First-principles data

With PBEsol on HSE06 geometries, we obtain for a Pb substitutional on Si in low quartz (silicon(IV) oxide) (charge +1, spin 1/2, about C1 symmetry, nucleus: Si with 4 O at 1.58 to 1.70 Å, 1.7 Å from the atom with the most spin) (remark: HSE06, which gave the structure, may spread the hole too far) a net spin on the atom (in its Voronoi cell) of -0.010 electrons.
With ωB97M-V without VV10//ωB97X-D3(BJ), we obtain for gaseous BCl(OtBu) (name: (tert-butoxo)chloroboron) a dipole moment of 3.11 D.